Crystal & Case & Theory & Remark & Spontaneous polarization (half the charge switched along c) [μC/cm²] \\
\hline
polar orthorhombic (Pca21) HfO2 & (011) film at -3% biaxial strain, uniform polarization reversal with oxygen crossing the cation planes, through Pbcm & DFT (r2SCAN) & not checked against measurements & 66.8 \\